DFT results

| crystal | theory | remark | result |
|---|---|---|---|
| Ba (110) coating on wurtzite-structured BeO (10−10) | r2SCAN+rVV10 | this method failed a lab check: a work of adhesion's change between two substrates | work of separation 0.62 J m-2; work of adhesion (limited to the metal's work of cohesion) 0.62 J m-2; wetting angle θ 56 deg |
| CoSi2 (111)/SnO (001) stack | r2SCAN+rVV10 | - | minimum interfacial distance 2.51 Å; dipole potential step across the interface 1.35 eV |